Computed values

1. aqueous [WF(OH)3(H2O)2], octahedral, triplet: B3LYP-D4/C-PCM with 12 explicit outer waters mean bond length from W to F 2.011 Å, mean bond length from W to hydroxide 1.985 Å, mean bond length from W to water 2.218 Å, number of hydrogen bonds donated to the outer waters 7, number of hydrogen bonds accepted from the outer waters 5
2. [WF₄(OH)₂]2− in water, oct., spin mult. 3: B3LYP-D4/C-PCM with 12 explicit outer waters mean bond length from W to F 2.046 Å, mean bond length from W to hydroxide 1.975 Å, number of hydrogen bonds donated to the outer waters 2, number of hydrogen bonds accepted from the outer waters 9